zinc-blende BP (F-43m), (110) surface, 11.3 Å film | SCAN (remark: doubtful: it includes the strain energy of another functional's geometry) | surface energy: 2.1 J/m2